Simulation summary

According to HSE06, Mg on C's site next to S on C's site in C in Fd-3m (in its lowest form at each charge) has a formation energy relative to the unstrained crystal at -1.5% hydrostatic volume strain, defect charge 0 of 711 meV, a formation energy relative to the unstrained crystal at +1.5% hydrostatic volume strain, defect charge 0 of -699 meV, a ΔE$_{f}$ at -2% biaxial strain in the (001) plane, lowest-energy defect orientation, q = 0 of 1663 meV, a ΔE$_{f}$ at +2% biaxial strain in the (001) plane, lowest-energy defect orientation, q = 0 of -1647 meV, a strain-induced shift in formation energy for the lowest-energy defect orientation, uniaxial stress along [110], -1% strain, q = 0 of 290 meV and a strain-induced shift in formation energy for the lowest-energy defect orientation, uniaxial stress along [110], +1% strain, q = 0 of -530 meV. At the HSE06 level, the oxygen vacancy in rutile germanium(IV) oxide (net spin 0 μB at charge +2 and 1 μB at charge +1) (remark: one charge is never the lowest (negative U); such barriers missed their lab check, and real ones can be far lower) shows a classical hole-capture energy barrier from the crossing of the configuration-coordinate curves, initial charge +1 of 0.38 eV. At the rev-vdW-DF2 level, the band of the symmetric C-H stretch of CH3 bonded to Al (one mode per cell) at the reacting site after the step O-H* + AlMe3 → O-AlMe2* + CH4 on hydroxylated monoclinic HfO$_{2}$($\bar{1}$11) slab carrying 2.3 bridging and 2.3 terminal OH groups per square nanometer (1.3 nm² cell) (remark: not checked against measurements; the product may have lower forms) shows an infrared intensity per cell for polarization perpendicular to the surface of 4.6 km/mol. At the r²SCAN-D4//ωB97X-D3(BJ) level, the gas-phase protolysis Ta(CH3)2Cl3 + HCl → Ta(CH3)Cl4 + CH4 (remark: the same calculation in ωB97M-V missed its lab check on transition metals' reaction enthalpies) shows a heat of reaction ΔH at 298 K of -147.1 kJ mol⁻¹. At the HSE06 level, zirconium on the cerium site in ceria (ceric oxide) shows a zero-phonon transition energy for electron capture by the q = +3 defect of 2.73 eV, a reorganisation energy λ for electron capture by a centre of charge +3 of 1.26 eV, a mean phonon energy ħω for electron capture at q = +3 of 84 meV, a classical ΔE$_{b}$ for nonradiative electron capture at charge +3 of 0.42 eV, a peak emission energy E$_{em}$ for electron capture at charge +3 (if radiative) of 1.46 eV and a free-to-bound emission linewidth at 300 K (electron capture in charge state +3) of 0.80 eV. According to DD-r²SCAN, vanadium on the gallium site in β-gallium sesquioxide (on the Ga site with 4 O neighbours at a mean 1.84 Å, net spin 0 μB at charge +2 and 1 μB at charge +1, in a metastable form at charge +1) (remark: the host also self-traps holes; such barriers missed their lab check, and real ones can be far lower) has a classical hole-capture energy barrier from the crossing of the configuration-coordinate curves, initial charge +1 of 0.20 eV and an E$_{b}$ (Marcus), hole capture, q = +1 of 0.17 eV. At the HSE06 on r²SCAN geometries level, Ti-doped 3C-SiC (F-43m, 7.6×10²⁰ cm⁻³, 1.56% of Si sites substituted) (periodic array of neutral dopants, at the undoped r2SCAN lattice, no spin-orbit coupling) (remark: not checked against measurements) shows a host-core-aligned shift of the valence band maximum (VBM) with doping of -0.046 eV, a band-unfolding weight of the VBM state of 98 %, a Ti character at the top of the valence band of 0.9 %, a ΔE$_{C}$ on doping (host-core aligned) of 0.000 eV, an unfolded spectral weight of the conduction band minimum of 96 % and a Ti character of the CBM of 3.6 %. According to r²SCAN on HSE06 geometries, manganese in an interstitial position in zinc-blende GeSi in No. 216 (an ordered alloy, charge 0, spin 3/2, about C3v symmetry, nucleus: Si with 4 Ge at 2.38 to 2.43 Å and 1 Mn at 2.53 Å, 2.53 Å from the atom with the most spin) (remark: the ground state is unsure) has a site spin magnetisation (Voronoi-cell integration) of 0.029 electrons. According to r2SCAN, substitutional Cu on the Ni site at the Σ5(210)[001] symmetric tilt grain boundary of CsCl-type NiAl (5.45 solute atoms per nm²) has a smallest distance between an copper atom and any nickel atom of 2.47 Å, a smallest distance between an copper atom and any aluminum atom of 2.48 Å, a minimum Cu-Cu distance of 2.86 Å, a Bader charge q$_{B}$ of the Cu impurity of -1.10 e and a normal expansion relative to the clean grain boundary of 0.07 Å. According to binary-encounter-Bethe (BEB) theory on G0W0 levels//ωB97X-D3(BJ), gaseous Mn(OAc) (name: (acetato)manganese) (remark: not checked against measurements) has an electron-impact total ionization cross section (TICS) at 8 eV of 0.110 Å², an electron-impact total ionization cross section (TICS) at 10 eV of 0.474 Å², an electron-impact total ionization cross section (TICS) at 12 eV of 0.917 Å², an electron-impact total ionization cross section (TICS) at 15 eV of 1.96 Å², an electron-impact total ionization cross section (TICS) at 20 eV of 4.22 Å² and an electron-impact total ionization cross section (TICS) at 30 eV of 7.58 Å². According to HSE06-D3(BJ)//r²SCAN+rVV10, the reaction Mn* + 2 Cl* + 2 THF(g) → Mn vacancy + MnCl2(THF)2(g) at a top Mn atom (originally bonded to 5 Cl) on MnCl$_{2}$ surface with (10$\bar{1}$4) orientation (1.58 nm² cell) (remark: not checked against measurements) has an overall reaction energy per atom removed of 1.18 eV. At the PBEsol ΔSCF on r²SCAN+rVV10 geometries level, an O atom (in C5H7O2; bonded to C, and to Y of the surface) of reacted acetylacetone (enol) (split into C5H7O2 (on Y) and H (on O)) on bare bixbyite Y2O3(111) (coverage 0.52 per nm²) (remark: its lab check passed, but had no case like this; other products may be lower) shows an O 1s core-level binding energy (CLBE, from the surface's pre-adsorption vacuum level, aligned to one measured peak) of 536.62 eV and a binding energy offset of the oxygen 1s photoemission peak from the substrate's own peak of 2.58 eV. According to r²SCAN with semicore states, the 90 O atoms in a-In–Ga–Zn–O with cation ratio In:Ga:Zn = 2:1:3 (defect-free, quenched sample 5) (remark: such values missed their lab check; a learned potential made the glass) has a site-averaged absolute value of C_Q for ¹⁷O (all O sites) of 3.18 MHz, a mean absolute ¹⁷O quadrupolar coupling constant C_Q over the 31 sites coordinated by 3 metal atoms of 4.57 MHz and a mean absolute ¹⁷O quadrupolar coupling constant C_Q over the 58 sites coordinated by 4 metal atoms of 2.47 MHz. According to optB86b-vdW on r²SCAN geometries, chromium diffusion via vacancies in niobium subnitride in No. 162 (on Nb's site, paired with a vacancy of Nb) (remark: not checked against measurements; activation energies built on it missed their lab check) has an activation energy for migration within the (001) plane of 2.96 eV, an E$_{m}$ (3D), upper bound of 3.20 eV and a peak energy of the highest impurity–vacancy exchange step, measured from the most strongly bound impurity–vacancy pair of 2.96 eV. At the LAK on r²SCAN geometries level, an O atom (bonded to 2 Ga and 1 Zn; 3.04 Å from the defect) at interstitial H (charge -1; as a hydroxyl; nearest metals Zn at 2.3 Å, Ga at 2.3 Å, Ga at 2.4 Å, Ga at 2.7 Å and Ga at 3.0 Å) in amorphous Ga-Zn oxide (Ga:Zn = 5:1) (remark: such values missed their lab check; a learned potential made the glass; metals trap two of the electrons; includes a lasting rearrangement of the glass) shows an oxygen-17 quadrupolar coupling C_Q of 4.90 MHz. According to r2SCAN, a defect pair of fluorine on the oxygen site and silicon on the indium site in bixbyite diindium trioxide in No. 206 (charge +2, C1 symmetry, local vibrational mode: the 5th highest of 5, in a phonon gap) (remark: its lab check passed, but had no case like this; may lie within the host's longitudinal optical band) has a harmonic frequency ω of 270 cm^-1 and a harmonic wavenumber for ²⁸Si → ³⁰Si isotopic substitution at the Si atom of the defect of 269 cm^-1.